## WC in P6̄m2, Brᵢ migration, Br displacing C from its lattice site at rest, top saddle point for migration within (001), 3 C + 6 W neighbours, C host atoms off their ideal sites
r2SCAN results
minimum Br-C distance: 2.17 angstrom
minimum Br-W distance: 2.35 angstrom
d(Br–V_C) with the vacancy at the nearest ideal C site: 1.56 angstrom
Br jump distance: 2.91 angstrom